First-principles data

DFT (PBE) run on ZnGeNAs [P3m1], neutral arsenic-on-germanium antisite, 36-atom cell, from the pure elements finished: formation energy E_f = 1.29 eV
DFT (r2SCAN) run on AlGa3N4 [P3m1], neutral aluminum vacancy, 32-atom cell, from the pure elements finished: formation energy E_f = 8.99 eV
PBE+D3(BJ) run on In3Ga2AlP6 [P3m1], neutral gallium-on-indium antisite (site 3 of 3), 36-atom cell, from the pure elements (remark: doubtful: it includes the strain energy of another functional's geometry) finished: formation energy E_f = -0.39 eV
SevenNet-l3i5 (machine-learned potential) run on Sr2TiTaO6 [P4/mmm], neutral interstitial hydrogen atom, 30-atom cell, from the pure elements finished: formation energy E_f = 2.44 eV